Computed values

| crystal | symmetry | method | remark | bulk modulus B [GPa] |
|---|---|---|---|---|
| CSiZr2 | No. 26 | PET-MAD-S 1.6 (machine-learned potential) | - | 172 |
| Hg2Mg3S6Zn | No. 156 | DFT-PBEsol | - | 61 |
| GaGe2Mn2Zn | No. 63 | DFT-PBEsol | - | 131 |
| B8Ti3Y | No. 191 | DFT-r2SCAN | - | 228 |
| Ag2Br3Cl3Na4 | No. 38 | PET-OMat-S+D3(BJ) (machine-learned potential) | - | 31 |
| Pd2Sc3Zn3 | No. 189 | DFT-PBEsol | - | 95 |
| Mo3Si4Ti3 | No. 38 | PET-OMAD-S (machine-learned potential) | - | 183 |
| HP3-S2Si | - | PET-OMAD-S (machine-learned potential) | - | 24 |
| CaInSSe | No. 160 | PET-MAD-S 1.6 (machine-learned potential) | - | 48 |
| Ti4IrPd | P4/mmm | DFT-PBEsol | - | 173 |
| CuNaSe4SnZn | No. 82 | PET-MAD-S 1.6 (machine-learned potential) | - | 46 |
| MgS2SeTeZn3 | No. 38 | SevenNet-l3i5 (machine-learned potential) | - | 53 |
| AgAuSiTe4Zn | No. 82 | PET-OMat-S (machine-learned potential) | - | 43 |
| AlCaCu | No. 129 | PET-MAD-S 1.6 (machine-learned potential) | - | 46 |
| In2Rh2Sn | No. 164 | BLYP | - | 83 |
| CuHfRh2 | No. 123 | optPBE-vdW | - | 187 |
| Ba2Se5Si | No. 8 | SevenNet-l3i5 (machine-learned potential) | - | 23 |
| FePb2 | No. 136 | MACE-MPA-0 (machine-learned potential) | not the ground state | 56 |
| C6Cs2N6RuZn | No. 225 | MACE-MPA-0 (machine-learned potential) | - | 59 |
| InIr2Sc | No. 123 | PET-OMat-S (machine-learned potential) | - | 174 |
| Hg5Mg3S5Te3 | No. 156 | DFT-PBEsol | - | 49 |
| Co3IrSi4 | No. 146 | DFT-PBEsol | - | 248 |
| Al4Ge2LaPd | No. 166 | DFT-PBEsol | - | 88 |
| Ir3Ti5 | No. 123 | DFT-PBEsol | - | 205 |